Computed values

Calculations on YRuAl2 (Cmcm) with PET-OMat-S (machine-learned potential) yield a modulus of rigidity (Hill average) of 31.85 GPa, a VRH Young's modulus of 85.22 GPa, an isotropic Poisson ratio (VRH) of 0.338, a longitudinal acoustic velocity (polycrystalline average) of 4.931 km s⁻¹, a vt (polycrystal) of 2.441 km s⁻¹ and a Debye temperature from elastic constants of 306.0 K.